Calculated properties

Compound & Case & Method & Remark & Result \\
\hline
In-Ga-Zn oxide (amorphous, 5:1:3 metal atomic ratio) & O atom (bonded to 1 In and 3 Zn; 3.28 Å from the defect) at an O vacancy (charge +2; the missing O was bonded to 2 In and 2 Zn; nearest metals In at 2.1 Å, Zn at 2.2 Å, In at 2.6 Å, Zn at 2.8 Å and In at 3.4 Å) & r2SCAN & such values missed their lab check; a learned potential made the glass & quadrupole coupling C_Q of ¹⁷O 2.29 MHz; field-gradient asymmetry η 0.41 \\
amorphous In-Ga-Zn oxide (In:Ga:Zn = 1:1:2) & O atom (bonded to 1 In, 1 Ga and 2 Zn; 3.74 Å from the defect) at an O vacancy (charge +2; the missing O was bonded to 1 Ga and 3 Zn; nearest metals Zn at 2.1 Å, Zn at 2.3 Å, Ga at 2.9 Å, Zn at 2.9 Å and Zn at 3.4 Å) & LAK on r²SCAN geometries & such values missed their lab check; a learned potential made the glass; the sign means little, as η is near 1 & quadrupole coupling C_Q of ¹⁷O -2.97 MHz \\
amorphous Ga-Zn-O with Ga:Zn = 1:5 & O atom (bonded to 3 Zn; 3.14 Å from the defect) at an O vacancy (charge 0; the missing O was bonded to 1 Ga and 3 Zn; nearest metals Zn at 1.6 Å, Ga at 1.6 Å, Zn at 2.4 Å, Zn at 2.4 Å and Ga at 3.2 Å) & HSE06 on r²SCAN geometries & such values missed their lab check; a learned potential made the glass & quadrupole coupling C_Q of ¹⁷O 4.12 MHz \\
a-InGaZnO$_{4}$ & O atom (bonded to 2 In and 2 Zn; to 2 In and 1 Zn without the defect; 3.96 Å from the defect) at an O vacancy (charge +2; the missing O was bonded to 1 In, 1 Ga and 2 Zn; nearest metals Zn at 2.2 Å, Zn at 2.4 Å, Ga at 2.5 Å, In at 2.6 Å and Ga at 3.5 Å) & LAK on r²SCAN geometries & such values missed their lab check; a learned potential made the glass & quadrupole coupling C_Q of ¹⁷O -3.28 MHz \\
amorphous Ga-Zn-O with Ga:Zn = 5:1 & O atom (bonded to 3 Ga; 2.56 Å from the defect) at an O vacancy with one H 2.2 Å away (charge -1; as H on metal; the missing O was bonded to 2 Ga and 1 Zn; the metals nearest to the vacant site are Ga at 1.6 Å, Ga at 1.7 Å, Zn at 2.4 Å, Ga at 3.0 Å and Ga at 3.1 Å) & LAK on r²SCAN geometries & such values missed their lab check; a learned potential made the glass; metals trap two of the electrons & quadrupole coupling C_Q of ¹⁷O 4.38 MHz \\
In-Ga-Zn oxide (amorphous, 3:1:1 metal atomic ratio) & O atom (bonded to 3 In at 2.05 to 2.22 Å), quenched structure 7, no defects & HSE06 on r²SCAN geometries & such values missed their lab check; a learned potential made the glass & quadrupole coupling C_Q of ¹⁷O 6.38 MHz \\
amorphous In-Ga-O with In:Ga = 1:1 & O atom (bonded to 3 In and 1 Ga; 2.65 Å from the defect) at an O vacancy with one H 3.2 Å away (charge -1; as H on metal; the missing O was bonded to 3 In and 1 Ga; the metals nearest to the vacant site are Ga at 1.7 Å, In at 1.8 Å, In at 2.5 Å, Ga at 3.6 Å and Ga at 3.7 Å) & HSE06 on r²SCAN geometries & such values missed their lab check; a learned potential made the glass; metals trap two of the electrons, and in HSE06 such forms are almost never as stable as charge +1 & quadrupole coupling C_Q of ¹⁷O -2.06 MHz \\
In-Ga-Zn oxide (amorphous, 2:3:1 metal atomic ratio) & O atom (bonded to 2 Ga; to 3 Ga without the defect; 3.03 Å from the defect) at interstitial H (charge -1; as H on metal; nearest metals Ga at 1.5 Å, Ga at 2.4 Å, Ga at 2.8 Å, Ga at 3.1 Å and Ga at 3.3 Å) & r2SCAN & such values missed their lab check; a learned potential made the glass; usually not the lowest form at this charge; includes a lasting rearrangement of the glass & quadrupole coupling C_Q of ¹⁷O -4.63 MHz; field-gradient asymmetry η 0.57 \\
In-Ga-Zn oxide (amorphous, 3:2:1 metal atomic ratio) & O atom (bonded to 2 In and 1 Ga; 2.48 Å from the defect) at interstitial H (charge -1; as a hydroxyl; nearest metals Ga at 2.4 Å, Ga at 2.5 Å, Zn at 2.5 Å, In at 2.7 Å and In at 2.7 Å) & LAK on r²SCAN geometries & such values missed their lab check; a learned potential made the glass; it may ionize in a larger cell; metals trap two of the electrons, and in HSE06 such forms are almost never as stable as charge +1 & quadrupole coupling C_Q of ¹⁷O 4.11 MHz \\
amorphous In-Zn-O with In:Zn = 1:3 & O atom (bonded to 1 In and 3 Zn; 2.81 Å from the defect) at interstitial H (charge -1; as a hydroxyl; nearest metals In at 2.6 Å, Zn at 2.7 Å, In at 2.7 Å, Zn at 2.9 Å and Zn at 2.9 Å) & r2SCAN & such values missed their lab check; a learned potential made the glass; it may ionize in a larger cell; metals trap two of the electrons, and in HSE06 such forms are almost never as stable as charge +1; includes a lasting rearrangement of the glass; the sign means little, as η is near 1 & quadrupole coupling C_Q of ¹⁷O 2.89 MHz; field-gradient asymmetry η 0.99 \\
In-Ga-Zn oxide (amorphous, 2:1:3 metal atomic ratio) & O atom (bonded to 1 In and 2 Ga; 3.84 Å from the defect) at an O vacancy (charge 0; the missing O was bonded to 3 In and 1 Zn; nearest metals In at 2.2 Å, In at 2.3 Å, Zn at 2.4 Å, Zn at 3.2 Å and Zn at 3.2 Å) & LAK on r²SCAN geometries & such values missed their lab check; a learned potential made the glass; it may ionize in a larger cell; includes a lasting rearrangement of the glass & quadrupole coupling C_Q of ¹⁷O 4.98 MHz \\
amorphous In-Ga-O with In:Ga = 2:1 & O atom (bonded to 2 In and 1 Ga; 3.08 Å from the defect) at an O vacancy (charge +2; the missing O was bonded to 2 In and 1 Ga; nearest metals In at 2.0 Å, In at 2.1 Å, Ga at 2.4 Å, In at 2.9 Å and Ga at 3.4 Å) & HSE06 on r²SCAN geometries & such values missed their lab check; a learned potential made the glass; includes a lasting rearrangement of the glass & quadrupole coupling C_Q of ¹⁷O 6.19 MHz \\